single silver atom on free-standing graphene with a C monovacancy under a 2% biaxial tensile strain / RPBE on r²SCAN+rVV10 geometries (remark: not checked against measurements) / out-of-plane migration barrier through the layer from the landing site 2.63 eV
amorphous SiO$_{2}$ with one OH group per six Si atoms (Si$_{36}$O$_{75}$H$_{6}$ model), one He atom, static geometry at the minimum-energy site of one simulation cell, centre 2.94 Å from the closest atom of the guest-free glass, closest contact He···O = 2.96 Å / r²SCAN+rVV10 (remark: the glass is a bond-switching model) / highest harmonic vibrational wavenumber of the guest in the rigid glass 130 cm⁻¹ / harmonic vibrational frequency of the guest's 2nd highest mode with the glass atoms frozen 80 cm⁻¹
β-silicon nitride (P6$_{3}$/m, No. 176), Bi$_{Si}$ defect, total magnetic moment 0 μB for q = -1 and 1 μB for q = -2 / DD-r²SCAN (remark: it has rearranged away from the named sites; such barriers missed their lab check, and real ones can be far lower) / classical barrier for electron capture at charge state -1 (configuration-coordinate diagram) 0.06 eV / Marcus electron-capture barrier, q = -1 0.05 eV
AP-stacked bilayer SnS$_{2}$ along the sliding path from AbC AcB to AbC BaC, anion sites in capitals, lowest plane first, at a biaxial strain of +2% / optB86b-vdW (remark: not checked against measurements; sensitive to the choice of valence shells) / layer-layer binding energy 19.81 meV/Å^2 / barrier to relative in-plane translation of the layers 21.91 meV per unit cell / E$_{barrier}$/A for interlayer sliding 1.806 meV/Å^2 / theoretical shear strength for interlayer slip 424 MPa
7 at.% F-doped silica glass (SiOF) modeled as Si$_{36}$F$_{8}$O$_{68}$, reaction Si-O + HF → Si-F + H-O of one molecule with one Si-O bond, attack at the Si of one SiO4 unit, 1.63 Å bond picked for low final-state energy, leaving O shared by 2 Si with a bridging angle of 123° / transition-state theory on r²SCAN+rVV10 (remark: not checked against measurements; the glass is a bond-switching model; may be several orders of magnitude too high; no tunnelling or back reaction) / log10 of the reaction rate constant k in s⁻¹ at 25 °C, starting from the molecular precursor state beside the bond -6.3 / lg r at 25 °C (reaction frequency r per bond in s⁻¹, gas uptake equilibrated at 1 bar) -6.7
gaseous Bi(SiH3)3, name: tris(silyl)bismuth / CCSD(T)//ωB97X-D3(BJ) (remark: not checked against measurements) / IE_v 8.73 eV / adiabatic ionization potential 7.82 eV / electron affinity (adiabatic) 0.43 eV / VDE (anion) 1.40 eV
H/Ge(001)-(2×1), neutral C atom on Ge's site, 1.28 nm² surface cell / rev-vdW-DF2//r²SCAN+rVV10 (remark: r2SCAN+rVV10 missed its lab check) / energy change on moving the atom from the ninth to the sixth layer -0.03 eV
aqueous SiH(SiH$_{3}$)$_{2}$–Br + H2O reaction (Si–Br cleavage, cluster model of Si following a halogen etch), 3 additional explicit water molecules, pure water, associative mechanism / LC-ωPBE-D3(BJ)/SMD//B3LYP-D4 (remark: this method missed its lab check; no saddle was found, so a constrained structure stands in for it) / relative Gibbs energy of TS1 (Si-O formation, 25 °C, separated reactants taken as zero) 22.3 kJ/mol
underdense amorphous InGaZnO$_{4}$ of density 5.24 g/cm³, O atom (neighbours Ga at 1.96 Å (which has 5 O), Zn at 2.00 Å (4 O), In at 2.03 Å (5 O)), no defects, quench #2, broadening = 1 eV, energy calibrated to expt. ZnO peak / r²SCAN with a full core hole (remark: such values missed their lab check; a learned potential made the glass) / O K-edge XANES onset energy at σ = 0.25 Mb 530.65 eV / intensity-weighted mean energy of the O K-edge absorption (528–548 eV) 538.69 eV / position of the 1st of 3 absorption peaks at the O K edge 534.3 eV / O K-edge NEXAFS peak energy (2nd peak out of 3) 538.7 eV / energy of the 3rd of 3 peaks in the O K-edge XAS spectrum 540.2 eV
vapor-phase conversion of Ru(C$_{6}$H$_{6}$) into RuH(C$_{6}$H$_{6}$)(NH$_{2}$) via NH$_{3}$ oxidative addition / transition-state theory with Eckart tunneling on PBE0-D3(BJ)//ωB97X-D3(BJ) (ωB97X-V for some structures) (remark: the same calculation in ωB97M-V missed its lab check on rates; needs a change of spin, so may be far slower; may be far slower at low pressure) / triplet-channel log₁₀[k$_{∞}$(100 °C)/(cm³ molecule⁻¹ s⁻¹)] -13.4 / triplet-channel log₁₀[k$_{∞}$(200 °C)/(cm³ molecule⁻¹ s⁻¹)] -13.2 / triplet-channel log₁₀[k$_{∞}$(300 °C)/(cm³ molecule⁻¹ s⁻¹)] -13.0 / triplet-channel log₁₀[k$_{∞}$(400 °C)/(cm³ molecule⁻¹ s⁻¹)] -12.8
clean Si(001)-2×1, strained by −1.5% in its plane, reaction BH3(g) → BH2* + H* (dissociative adsorption) at the two atoms of one dimer (bare Si and bare Si), 2.29 nm² cell / r²SCAN+rVV10 / zero-point energy correction to the activation energy from the adsorbed state -0.05 eV / difference in zero-point energy between the transition state and the separated reactants 0.06 eV / zero-point energy correction to the adsorption energy before reaction 0.11 eV / change in the product's energy relative to the separated reactants on including ZPE 0.07 eV
CH$_{3}$F adsorbed on α-cristobalite SiO$_{2}$(101) with 2.4 × 10¹⁴ OSiMe3 and 2.4 × 10¹⁴ OH per cm², intact molecule, surface coverage 0.61 nm^-2 / r²SCAN+rVV10 (remark: one of several forms of this termination) / Bader net charge on the adsorbed molecule or its fragments -0.01 e / E$_{vac}$(after adsorption) − E$_{vac}$(before adsorption) -0.09 eV
Ru(cymene)(chd) adsorbed on Ru(10-15) precovered with 5.9 O per nm², 1.69 nm² cell, chd: 1,3-cyclohexadiene, cymene: p-cymene / r²SCAN+rVV10//rev-vdW-DF2 (remark: the same calculation in rev-vdW-DF2 missed its lab check on clean surfaces; the layer rearranges into a higher form than its reference, and a lower one may exist; an adsorbed state may be short-lived; it may split as it lands; the search may have missed a lower arrangement of the layer) / adsorption energy E$_{ads}$ (negative = bound) -3.16 eV / weakening of adsorption relative to the clean surface (positive if weaker) 3.24 eV
monolayer Bi2Se3 on a polar monolayer of α-In2Se3, 1×1 on 1×1 cells, the polar layer strained to fit, the polar layer's dipole towards Bi2Se3, which lies on its fourfold side / r²SCAN+rVV10 (remark: not checked against measurements) / layer-layer binding energy 16.49 meV/Å^2 / distance from the top atomic plane of the lower layer to the bottom atomic plane of the upper layer 2.930 Å / polar-layer-to-Bi$_{2}$Se$_{3}$ electron transfer per unit area 1.01 ×10¹² cm⁻²
clean (111) surface of bixbyite Y$_{2}$O$_{3}$, reaction Y* + TiCl4(g) → [1 Ti in Y's place, with 1 Cl adsorbed]* + YCl3(g) at a top Y atom (originally bonded to 5 O), 1.94 nm² surface cell / r²SCAN+rVV10 (remark: not checked against measurements) / conversion-step reaction energy (negative = exothermic) -1.62 eV
bare wurtzite ZnO(10-10), recoil ejection of O from the surface, 7.07 eV O recoil perpendicular to and away from the surface, outermost site, 3 O–Zn surface bonds, cell area 1.34 nm², 0 K, one run / r²SCAN molecular dynamics / mag. moment on the O (atomic spheres, 5.95 fs) 0.00 μ_B / mag. moment on the O (atomic spheres, 12.71 fs) 0.00 μ_B / mag. moment on the O (atomic spheres, 19.88 fs) 0.52 μ_B / mag. moment on the O (atomic spheres, 30.82 fs) 1.20 μ_B / mag. moment on the O (atomic spheres, 43.82 fs) 1.32 μ_B / mag. moment on the O (atomic spheres, 61.75 fs) 1.44 μ_B
surface reaction SiF$_{3}$N(CH$_{3}$)$_{2}$(ad) → N(CH$_{3}$)$_{2}$(ad) + SiF$_{3}$(ad) on Si-terminated MoSi$_{2}$(10$\bar{1}$1) (hexagonal phase) / harmonic transition-state theory on RPBE//rev-vdW-DF2 (remark: the saddle is mainly another motion than the bond's breaking) / log10 of the reverse rate coefficient in s⁻¹ per surface site at 300 °C, for unit coverages of the reacting species 3.4 / log10 γ at 300 °C, γ = reaction probability per gas-surface collision -15.9
gaseous POBr2, name: dibromooxophosphorus / ωB97M-V without VV10//ωB97X-D3(BJ) (remark: not checked against measurements) / mean static electronic polarisability 11.0 Å3
Al at the Mo(110)/α-quartz SiO$_{2}$(0001) coincidence interface with O-terminated SiO$_{2}$, solute replacing the most open Mo atom, one per 1.19 nm², 17:6 surface-cell coincidence, 4.7° rotation, strain on SiO$_{2}$ -0.9% and -4.3% / r²SCAN (remark: not checked against measurements; an idealized interface, with no sites tried inside the SiO2; the partner has distorted) / solute segregation energy, referenced to a substitutional site in bulk Mo (negative values favour segregation) 0.13 eV
a-InGaZnO (In:Ga:Zn = 1:3:2), Zn atom (bonded to 4 O at 1.97 to 2.04 Å), pristine, quenched model 7 / HSE06 on r²SCAN geometries (remark: such values missed their lab check; a learned potential made the glass) / C_Q (e²qQ/h) of ⁶⁷Zn 39.8 MHz
solid C15H30N3S6Sb (SMILES CCN(CC)C(=S)[S][Sb]([S]C(=S)N(CC)CC)[S]C(=S)N(CC)CC), ordered model of a disordered molecular solid, P21/c symmetry, primitive-cell Z = 4 / rev-vdW-DF2 / mean distance between bonded antimony and sulfur atoms 2.661 Å / shortest intermolecular Sb···S distance 3.20 Å / nearest Sb–Sb distance between neighbouring molecules 4.10 Å / shortest intermolecular Sb···C distance 3.53 Å
a-InGaZnO (In:Ga:Zn = 1:1:4), Ga atom (bonded to 4 O; 3.73 Å from the defect) at an O vacancy (charge +2; the missing O was bonded to 1 In, 1 Ga and 2 Zn; nearest metals Ga at 2.0 Å, Zn at 2.1 Å, Zn at 2.6 Å, In at 2.7 Å and Zn at 3.2 Å) / LAK on r²SCAN geometries (remark: such values missed their lab check; a learned potential made the glass; includes a lasting rearrangement of the glass) / quadrupole interaction constant C_Q of the ⁷¹Ga nucleus 9.3 MHz
TiO$_{2}$ in the amorphous state, one Ne atom, at the saddle point of the hop through one cell's limiting aperture, a ring window of 5 Ti and 5 O atoms, centered 1.64 Å from the closest atom of the undeformed glass, nearest contact Ne–O 2.23 Å / r²SCAN+rVV10 (remark: a learned potential made the glass) / Bader topological charge of Ne -0.05 e / maximum displacement d$_{max}$ of any glass atom 0.59 Å / strain energy of the glass network 0.54 eV
pristine RuAl(110), O atom (in C6H15O3Si; bonded to C and Si, and to Al of the surface) of reacted Si(OEt)4 (split into C6H15O3Si (on Al and Ru) and C2H5O (on Al and Ru)), coverage 1.00 × 10¹⁴ cm⁻² / RPBE ΔSCF on r²SCAN+rVV10 geometries (remark: its lab check passed, but had no case like this; other products may be lower) / binding energy of the O 1s photoemission line (zero at the Fermi level, calibrated using one measured line) 532.29 eV